Cu₃SbTe₄ (I4̄2m)
functional: MACE-MPA-0 (machine-learned potential)
V/N: 28.8 A^3/atom

Hf₃Ru₂Pd (P4/mmm)
functional: PBEsol
compression modulus: 191 GPa